Simulation summary

crystal; space group; case; theory; result
ZnMgO₂; #156; (11-20) biaxial strain, ε = -1.5%; DFT-PBE; "lattice parameter along the a axis 3.276 angstrom; cell length c 5.130 angstrom; mass density 4.175 g cm⁻³; average nearest-neighbor distance ⟨d_NN⟩ 1.986 angstrom; d_min(O–first shell) 1.975 angstrom; longest center-to-vertex distance in the O coordination polyhedron 2.002 angstrom"
InAs; Pmmn; -; DFT-PBE; "electronic density of states near the Fermi level (within about 0.2 eV) 0.359 states/eV per atom; energy relative to zinc blende 263.8 meV/atom"
IrO₂ (iridium oxide); #136; (001) biaxial strain, ε = -0.75%; DFT-PBEsol; "electronic density of states near the Fermi level (within about 0.2 eV) 0.468 states/eV per atom; energy relative to the unstrained structure 1.958 meV/atom; avg. in-plane stress (+ = tension) -3.643 GPa"
Mn₂Cd₄Se₃Te₃; #6; (001) biaxial strain, ε = -3.6%; PET-OMat-S+D3(BJ) (machine-learned potential); V/N 29.0 A^3/atom